Nb2O5 (C222_1) by r2SCAN+rVV10 -> density 5.33 g/cm³, cohesive energy 6.88 eV/atom [experimental value: Nb2O5 (monoclinic): density = 4.6 g/cm³; Nb2O5 (phase not stated): cohesive energy = 6.79 eV per atom]
Fe3Ir4B (P6_3/mmc) by DFT-r2SCAN -> density 15.48 g/cm³, cohesive energy 6.23 eV/atom, states at Fermi level 0.648 per eV per atom
Y2IrO5 (Pnma) by DFT-r2SCAN -> density 6.91 g/cm³, energy above competing phases 184 meV/atom, cohesive energy 6.31 eV/atom, states at Fermi level 0.19 per eV per atom
Ni2WO6 (P-3) by r2SCAN+U -> density 5.58 g/cm³, energy above competing phases 75 meV/atom
VO(PO4) (Cc) by DFT-r2SCAN -> density 2.52 g/cm³, energy above competing phases 81 meV/atom, cohesive energy 5.53 eV/atom
CuGaO3 (R3c) by DFT-r2SCAN -> density 6.31 g/cm³, energy above competing phases 53 meV/atom, cohesive energy 4.35 eV/atom
Na2Cd3S6 (P-4m2) by r2SCAN+rVV10 -> density 3.56 g/cm³, energy above competing phases 135 meV/atom, cohesive energy 2.92 eV/atom
CuIr2O6 (C2/m) by r2SCAN+U+rVV10 -> density 9.28 g/cm³, energy above competing phases 124 meV/atom